Simulation summary

r2SCAN with HSE06's shift predicts that melt-quenched amorphous Se0.45Sb0.21As0.2In0.14 (remark: a learned potential made the glass; this method failed a lab check: Tauc gap, between like materials) has a calculated optical gap E_opt from Tauc extrapolation of 0.981 eV.
r2SCAN+rVV10 gives melt-quenched amorphous Si0.62B0.23Zr0.15O1.89 (remark: a learned potential made the glass) a density of 2.602 g/cm3, an elastic modulus (E) of 58.5 GPa, a cation coordination number (mean) of 3.99, an average bond distance of 1.660 Å and a formation energy of -2.96 eV per atom.
r2SCAN+rVV10 predicts that amorphous As45Ge25Se30 (remark: a learned potential made the glass) has a density of 4.703 g/cm3, an elastic modulus (E) of 29.3 GPa, a mean coordination number (MCN) of 2.95, an average bond distance of 2.453 Å and a formation energy of -0.0220 eV per atom.
r2SCAN with HSE06's shift gives melt-quenched amorphous In0.71Si0.29O1.65 (remark: a learned potential made the glass) a n (λ = 633 nm) of 1.904.
r2SCAN+rVV10 predicts that melt-quenched amorphous Ge0.44Se0.31Te0.17As0.08 (remark: a learned potential made the glass) has a density of 5.014 g/cm3, an elastic modulus (E) of 29.7 GPa, a mean coordination number (MCN) of 2.97, an average bond distance of 2.531 Å and a formation energy of -0.0441 eV per atom.
r2SCAN+rVV10 predicts that melt-quenched amorphous hafnium oxynitride (N/(N+O) = 0.45) (remark: a learned potential made the glass) has a density of 9.818 g/cm3, an elastic modulus (E) of 161 GPa, a cation coordination number (mean) of 5.93, an average bond distance of 2.131 Å and a formation energy of -2.77 eV per atom.
r2SCAN with HSE06's shift predicts that amorphous Ta45Al30Zr25 oxide (remark: a learned potential made the glass) has a calculated optical gap E_opt from Tauc extrapolation of 4.98 eV and a n (λ = 633 nm) of 2.004.
r2SCAN gives amorphous Ge26Te40Se34 (remark: a learned potential made the glass) an ε(0) of 13.9.
r2SCAN with HSE06's shift gives melt-quenched amorphous Ta0.59Sr0.18Zr0.18Si0.05O2.11 (remark: a learned potential made the glass) a calculated optical gap E_opt from Tauc extrapolation of 4.87 eV and a n (λ = 633 nm) of 2.012.
r2SCAN with HSE06's shift predicts that melt-quenched amorphous Zr0.43Ti0.38Nb0.19O2.1 (remark: a learned potential made the glass) has a calculated optical gap E_opt from Tauc extrapolation of 4.20 eV and a n (λ = 633 nm) of 2.284.
HSE06 predicts that amorphous Sb23As17S38.4Se21.6 (remark: a learned potential made the glass) has a calculated E_g (without band tails) of 2.31 eV.
r2SCAN gives melt-quenched amorphous silicon magnesium barium oxynitride (Mg/(Si+Mg+Ba) = 0.32, Ba/(Si+Mg+Ba) = 0.12, N/(N+O) = 0.46) (remark: a learned potential made the glass) an ε(0) of 9.49.